First-principles data

crystal	system	functional	remark	result
amorphous mixed oxide of indium, gallium and zinc in the atomic proportions 2:1:3	In atom (bonded to 6 O; 2.74 Å from the defect) at interstitial H (charge +1; as a hydroxyl; nearest metals Zn at 2.4 Å, Zn at 2.5 Å, In at 2.5 Å, Ga at 2.7 Å and In at 2.7 Å)	LAK on r²SCAN geometries	such values missed their lab check, which had only other elements; a learned potential made the glass; includes a lasting rearrangement of the glass	quadrupole coupling C_Q of ¹¹⁵In 213 MHz
amorphous In-Zn oxide (In:Zn = 2:1)	In atom (bonded to 6 O; 3.00 Å from the defect) at an O vacancy with one H 3.1 Å away (charge -1; as H on metal; the missing O was bonded to 3 In; the metals nearest to the vacant site are In at 1.5 Å, In at 2.1 Å, In at 2.4 Å, Zn at 2.4 Å and In at 3.6 Å)	LAK on r²SCAN geometries	such values missed their lab check, which had only other elements; a learned potential made the glass; it may ionize in a larger cell; metals trap two of the electrons, and in HSE06 such forms are almost never as stable as charge +1; includes a lasting rearrangement of the glass	quadrupole coupling C_Q of ¹¹⁵In -205 MHz
amorphous indium gallium oxide with an atomic In:Ga ratio of 1:2	In atom (bonded to 6 O at 2.11 to 2.35 Å), pristine, quenched model 7	r²SCAN with semicore states	such values missed their lab check, which had only other elements; a learned potential made the glass	quadrupole coupling C_Q of ¹¹⁵In 178 MHz
amorphous In-Ga-Zn oxide (In:Ga:Zn = 3:2:1)	In atom (bonded to 6 O at 2.12 to 2.30 Å), defect-free, quenched sample 7	r²SCAN with semicore states	such values missed their lab check, which had only other elements; a learned potential made the glass	quadrupole coupling C_Q of ¹¹⁵In 173 MHz
amorphous In-Ga oxide (In:Ga = 2:1)	In atom (bonded to 5 O; 3.01 Å from the defect) at an O vacancy (charge 0; the missing O was bonded to 2 In and 1 Ga; nearest metals Ga at 1.7 Å, In at 1.9 Å, In at 2.4 Å, In at 3.0 Å and Ga at 3.1 Å)	r2SCAN	such values missed their lab check, which had only other elements; a learned potential made the glass; the sign means little, as η is near 1	quadrupole coupling C_Q of ¹¹⁵In -210 MHz; field-gradient asymmetry η 0.92
amorphous indium gallium oxide with an atomic In:Ga ratio of 1:5	In atom (bonded to 6 O; 3.92 Å from the defect) at an O vacancy (charge +2; the missing O was bonded to 3 Ga; nearest metals Ga at 2.1 Å, Ga at 2.3 Å, Ga at 2.7 Å, Ga at 2.7 Å and Ga at 3.8 Å)	r2SCAN	such values missed their lab check, which had only other elements; a learned potential made the glass	quadrupole coupling C_Q of ¹¹⁵In -206 MHz; field-gradient asymmetry η 0.21
amorphous indium zinc oxide with an atomic In:Zn ratio of 1:3	In atom (bonded to 5 O; 3.41 Å from the defect) at two interstitial H from a split H2 (charge 0; as one H on metal and a hydroxyl; the metals nearest to either H are Zn at 1.6 Å, Zn at 1.7 Å, Zn at 2.5 Å, Zn at 2.5 Å and In at 2.7 Å)	r2SCAN	such values missed their lab check, which had only other elements; a learned potential made the glass; includes a lasting rearrangement of the glass	quadrupole coupling C_Q of ¹¹⁵In 226 MHz; field-gradient asymmetry η 0.77
amorphous mixed oxide of indium, gallium and zinc in the atomic proportions 10:1:1	In atom (bonded to 5 O at 2.09 to 2.26 Å), pristine, quenched model 7	LAK on r²SCAN geometries	such values missed their lab check, which had only other elements; a learned potential made the glass	quadrupole coupling C_Q of ¹¹⁵In 197 MHz
amorphous InGaZnO4 (cooled at 3 K/ps)	In atom (bonded to 6 O; 3.57 Å from the defect) at an O vacancy (charge +2; the missing O was bonded to 2 Ga and 2 Zn; nearest metals Ga at 2.1 Å, Zn at 2.2 Å, Zn at 2.3 Å, Ga at 2.4 Å and In at 3.4 Å)	LAK on r²SCAN geometries	such values missed their lab check, which had only other elements; a learned potential made the glass; the sign means little, as η is near 1	quadrupole coupling C_Q of ¹¹⁵In 257 MHz
amorphous mixed oxide of indium, gallium and zinc in the atomic proportions 5:1:6	In atom (bonded to 5 O; 3.48 Å from the defect) at interstitial H (charge -1; as H on metal; nearest metals Zn at 1.7 Å, In at 1.9 Å, Zn at 2.2 Å, Zn at 3.3 Å and In at 3.5 Å)	HSE06 on r²SCAN geometries	such values missed their lab check, which had only other elements; a learned potential made the glass; usually not the lowest form at this charge	quadrupole coupling C_Q of ¹¹⁵In 225 MHz
amorphous indium gallium oxide with an atomic In:Ga ratio of 1:1	In atom (bonded to 6 O; 3.50 Å from the defect) at interstitial H (charge -1; as H on metal; nearest metals Ga at 1.7 Å, In at 1.9 Å, Ga at 2.9 Å, Ga at 3.0 Å and In at 3.5 Å)	LAK on r²SCAN geometries	such values missed their lab check, which had only other elements; a learned potential made the glass; usually not the lowest form at this charge	quadrupole coupling C_Q of ¹¹⁵In -278 MHz
amorphous indium zinc oxide with an atomic In:Zn ratio of 5:1	In atom (bonded to 5 O at 2.08 to 2.22 Å), pristine, quenched model 4	LAK on r²SCAN geometries	such values missed their lab check, which had only other elements; a learned potential made the glass	quadrupole coupling C_Q of ¹¹⁵In 228 MHz
amorphous mixed oxide of indium, gallium and zinc in the atomic proportions 2:3:1	In atom (bonded to 6 O; 3.60 Å from the defect) at an O vacancy (charge +2; the missing O was bonded to 2 In, 1 Ga and 1 Zn; nearest metals In at 2.1 Å, Ga at 2.2 Å, In at 2.3 Å, Zn at 2.6 Å and In at 3.2 Å)	r2SCAN	such values missed their lab check, which had only other elements; a learned potential made the glass	quadrupole coupling C_Q of ¹¹⁵In -121 MHz; field-gradient asymmetry η 0.33
amorphous In-Ga oxide (In:Ga = 3:1)	In atom (bonded to 6 O; 3.19 Å from the defect) at an O vacancy holding one H (charge -1; as H on metal; the missing O was bonded to 4 In; nearest metals In at 1.7 Å, In at 2.3 Å, In at 2.4 Å, In at 2.7 Å and In at 3.2 Å)	LAK on r²SCAN geometries	such values missed their lab check, which had only other elements; a learned potential made the glass; it may ionize in a larger cell; metals trap two of the electrons, and in HSE06 such forms are almost never as stable as charge +1	quadrupole coupling C_Q of ¹¹⁵In -224 MHz
amorphous mixed oxide of indium, gallium and zinc in the atomic proportions 3:1:2	In atom (bonded to 5 O; 3.59 Å from the defect) at interstitial H (charge -1; as H on metal; nearest metals In at 1.8 Å, Zn at 2.0 Å, Ga at 2.7 Å, In at 2.8 Å and Zn at 2.9 Å)	LAK on r²SCAN geometries	such values missed their lab check, which had only other elements; a learned potential made the glass; usually not the lowest form at this charge; includes a lasting rearrangement of the glass	quadrupole coupling C_Q of ¹¹⁵In 134 MHz
amorphous In-Ga-Zn oxide (In:Ga:Zn = 3:1:1)	In atom (bonded to 5 O; 3.31 Å from the defect) at interstitial H (charge -1; as H on metal; nearest metals In at 1.8 Å, In at 1.9 Å, In at 3.1 Å, In at 3.3 Å and Ga at 3.4 Å)	r2SCAN	such values missed their lab check, which had only other elements; a learned potential made the glass; usually not the lowest form at this charge	quadrupole coupling C_Q of ¹¹⁵In 230 MHz; field-gradient asymmetry η 0.21
amorphous mixed oxide of indium, gallium and zinc in the atomic proportions 1:2:1	In atom (bonded to 6 O; to 5 O without the defect; 3.78 Å from the defect) at interstitial H (charge -1; as H on metal; nearest metals Zn at 1.6 Å, Ga at 1.8 Å, Ga at 2.6 Å, Ga at 3.2 Å and In at 3.2 Å)	HSE06 on r²SCAN geometries	such values missed their lab check, which had only other elements; a learned potential made the glass; usually not the lowest form at this charge; includes a lasting rearrangement of the glass; the sign means little, as η is near 1	quadrupole coupling C_Q of ¹¹⁵In -259 MHz
amorphous In-Ga-Zn oxide (In:Ga:Zn = 5:1:3)	In atom (with a share of the trapped electrons; neighbours O at 2.12, 2.18, 2.30 and 2.52 Å; nearest metal Zn at 3.11 Å; 3.77 Å from the defect) at interstitial H (charge -1; as a hydroxyl; nearest metals Zn at 2.5 Å, Zn at 2.8 Å, In at 2.8 Å, In at 2.8 Å and Zn at 2.8 Å)	HSE06 on r²SCAN geometries	such values missed their lab check, which had only other elements; a learned potential made the glass; it may ionize in a larger cell; metals trap two of the electrons, and in HSE06 such forms are almost never as stable as charge +1; includes a lasting rearrangement of the glass; the sign means little, as η is near 1	quadrupole coupling C_Q of ¹¹⁵In -198 MHz; field-gradient asymmetry η 0.87
amorphous mixed oxide of indium, gallium and zinc in the atomic proportions 4:1:1	In atom (bonded to 6 O; 2.71 Å from the defect) at an O vacancy holding two H (charge +2; as one H on metal and a hydroxyl; the missing O was bonded to 3 In and 1 Zn; nearest metals In at 2.1 Å, In at 2.3 Å, Zn at 2.3 Å, In at 2.6 Å and Ga at 3.3 Å)	HSE06 on r²SCAN geometries	such values missed their lab check, which had only other elements; a learned potential made the glass	quadrupole coupling C_Q of ¹¹⁵In -154 MHz
amorphous In2O3	In atom (bonded to 5 O; 2.71 Å from the defect) at interstitial H (charge +1; as a hydroxyl; nearest metals In at 2.6 Å, In at 2.7 Å, In at 2.7 Å, In at 2.9 Å and In at 2.9 Å)	r2SCAN	such values missed their lab check, which had only other elements; a learned potential made the glass	quadrupole coupling C_Q of ¹¹⁵In 159 MHz; field-gradient asymmetry η 0.66